First-principles data

regular Si atom (as a self-trapping site) near the interface of HfO2/SiO2 on Si(110), 0.2 Å inside the amorphous HfO₂ layer from interface 3 (second SiO₂/HfO₂ boundary), 4 O neighbours bonded
functional: r2SCAN
remark: one site in one model; shallow levels aren't counted
stable charge across the gap of Si: 0.00 e

O diffusion along the coincidence interface of Cu(111) with Ta-terminated trigonal Ta2N(0001), 13:9 supercell match, relative rotation 13.9°, with the strain (-1.2% and -1.2%) applied to Ta₂N
functional: r2SCAN
remark: this method missed its lab check; an idealized interface
segregation energy from its most stable site in bulk Cu (negative if bound): -2.53 eV

hydroxylated anatase TiO2(001), with 4.7 terminal OH per nm², C atom (bonded to 2 H and 2 C; one of 2 alike) of intact adsorbed BuPO3H2, coverage 0.78 per nm²
functional: HSE06 ΔSCF on r2SCAN+rVV10 geometries
remark: its lab check passed, but had no case like this; the real surface's full reconstruction is left out
core-level C 1s binding energy (from the vacuum level of the adsorbate-free surface, calibrated to one measured line): 290.54 eV

C-for-Si substitution in the near-interface region of the SiO₂/4H-SiC(11̄00) stack, distance to interface 2: 2.1 Å, within 4H-SiC, site coordination: 4 C
functional: HISS
remark: one site in one model; shallow levels aren't counted
stable charge across the gap of 4H-SiC: 0.00 e

aqueous oxidation of the Si-Si bond of Si(AsH2)(SiH3)(OH)-SiH3 (a cluster model of silicon with arsenic) by H2O2, stepwise oxidative pathway, 1 M etchant, 3 added explicit waters
functional: PBE0-D3(BJ)/SMD//B3LYP-D4
remark: this method missed its lab check; in ωB97M-V/SMD it lies below a neighboring minimum, so is no barrier from that side
Gibbs energy of the second transition state relative to the separated reactants (H transfer, 25 °C): 74.8 kJ/mol

IrF6 adsorbed on Si-terminated IrSi(011) (axes b < a < c) precovered with 7.6 Si per nm², 1.57 nm² cell
functional: RPBE//rev-vdW-DF2
remark: the same calculation in rev-vdW-DF2 missed its lab check on clean surfaces; the surface itself rearranges; an adsorbed state may be short-lived; it may split as it lands
adsorption energy (negative if bound): -4.65 eV

the reactant complex of the gas-phase abstraction Rh(acac)(cod) + CH3 → Rh(CH3C(O)CHC(CH2)O)(cod) + CH4, doublet; acac: acetylacetonate, cod: 1,5-cyclooctadiene
functional: r2SCAN-D4//ωB97X-D3(BJ)
remark: not checked against measurements
enthalpy at 298 K relative to the separated reactants: -52.3 kJ/mol

F-covered Si(100)-p(2×1) with all dimers doubly occupied (one F per dimer Si), surface F atom (bonded to Si of the adsorbate; level with the adsorbate-free surface's top heavy atom) beside reacted SiH3(NiPr2) (split into C6H16FNSi (with F from the slab, with no bond to the surface) and H (on Si)), 0.85 nm⁻² coverage
functional: HSE06 ΔSCF on r2SCAN+rVV10 geometries
remark: its lab check passed, but had no case like this; other products may be lower
core-level F 1s binding energy (from the vacuum level of the adsorbate-free surface, calibrated to one measured line): 691.39 eV

OSiMe3- and OH-terminated amorphous SiO₂ (2.1 and 2.1 per nm², respectively), C atom (in C5H8O2; bonded to 3 H and C; one of 2 alike) of reacted acetylacetone (enol) (turned into C6H11O2 (with CH3 from the slab, on Si)), 0.69 nm⁻² coverage
functional: PBEsol ΔSCF on r2SCAN+rVV10 geometries
remark: not checked against measurements; one small patch, and a learned potential made the glass; the surface is metastable, as it has a lower form; other products may be lower
core-level C 1s binding-energy shift (relative to C bonded to 3 H and C in gaseous Hacac, a mean over 2 such atoms): -1.61 eV

wurtzite aluminum nitride in P6₃mc, C at the N position adjacent to S at the N position (C_N–S_N), lowest-energy structure taken separately for each charge
functional: DD-r2SCAN
remark: not checked against measurements
relaxation volume (charge 0): 15.9 Å³
slope of the formation energy with tensile biaxial strain in the (001) plane (charge 0): -353 meV/%
slope of the formation energy with tensile strain under uniaxial stress along [100] (charge 0): -126 meV/%

Ta₂N (ditantalum nitride) in P3̄m1, freestanding 1.24 nm thick membrane with (101̄0) surface orientation, made, 14-atomic-layer slab with two Ta-terminated surfaces, each cleaved 0.89 Å above the underlying Ta layer
functional: PBEsol + non-self-consistent spin-orbit coupling on rescaled r2SCAN geometries
remark: functionals differ widely on its moments
density of states at the Fermi level: 0.778 states/(eV atom)

gaseous Zn(SH), name: (sulfanyl)zinc
functional: binary-encounter-Bethe (BEB) theory on G0W0 levels//ωB97X-D3(BJ)
remark: not checked against measurements
total electron-impact ionization cross section at 10 eV: 0.353 Å²
total electron-impact ionization cross section at 12 eV: 1.09 Å²
total electron-impact ionization cross section at 15 eV: 2.35 Å²
total electron-impact ionization cross section at 20 eV: 4.11 Å²
total electron-impact ionization cross section at 30 eV: 6.33 Å²
total electron-impact ionization cross section at 50 eV: 7.80 Å²

Zn/Ge co-substituted wurtzite GaN with cation-site fractions of 4.17% Zn and 4.17% Ge, zero stress, one Ga₄₄Zn₂Ge₂N₄₈ SQS supercell, coherent switching path through the planar layered-hexagonal structure
functional: r2SCAN+rVV10
remark: this method missed its lab check; real films switch at far lower fields
intrinsic coercive field from the path's steepest slope (forward): 40.5 MV/cm
intrinsic coercive field from the path's steepest slope (backward): 40.8 MV/cm

otherwise H-terminated Ge(001)-(2×1), reaction SiH3* + H* → SiH2* + H2(g) (elimination from an adsorbed fragment; the group's H leaves with the other site's H) at neighbouring atoms of two dimers in one row (Ge-SiH3 and Ge-H), lateral cell area of 2.56 nm²
functional: rev-vdW-DF2//r2SCAN+rVV10
remark: not checked against measurements
reverse barrier (from the adsorbed products): 1.44 eV

gaseous Ru(OH)2Cl2
functional: ωB97X-D3(BJ)
dipole moment: 1.46 D

hafnon (hafnium silicate), Co at the Hf position (Co_Hf), charge -2, spin 3/2, about Cs symmetry, nucleus: Hf with 8 O at 2.04 to 2.33 Å, 3.5 Å from the atom with the most spin
functional: r2SCAN on HSE06 geometries
remark: hardly checked against measurements for such a metal; the isotropic part lacks core polarization
isotropic ¹⁷⁷Hf hyperfine coupling a: -0.99 MHz
axial ¹⁷⁷Hf hyperfine coupling b (A∥ = a + 2b): 0.08 MHz